Computed values

With PBEsol+SOC, we obtain for Co3Al2Si (P-3m1) a magnetic moment of 0.20 μB per atom.